DFT results

With r2SCAN meta-GGA, we obtain for TmMn4Al8 [I4/mmm, #139] a shear modulus μ of 85 GPa and a Young's modulus E of 197 GPa.